C2H6Br5SeTa (Cmc21) (+1.6% biaxial strain in the (100) plane) was studied in HSE06+D3(BJ), where its calculated band gap equals 2.94 eV.

WPd3Rh5 (Imm2) was studied in optB88-vdW, where its density of states within about 0.2 eV of the Fermi level equals 1.013 states/eV per atom.

Within rev-vdW-DF2, In2TiCl6 (P-3m1) is found to have a formation energy of -1.45 eV/atom.

FeTiSi$_2$ (#225) was studied in DFT (LDA), where its calculated band gap equals 0.00 eV.

KS (P63/mmc) (started as wurtzite) was studied in optB88-vdW, where its calculated band gap equals 0.00 eV.

Be$_2$GeSiAs$_4$ (#82) was studied in DFT-PBEsol, where its volume equals 19.3 Å³/atom.

Cu$_2$SrSiS$_4$ (#121) was studied in DFT (LDA), where its mean electron effective mass equals 0.48 m_e.

MnLu$_6$As$_2$ (#189) was studied in DFT-r2SCAN, where its formation energy equals -0.73 eV/atom.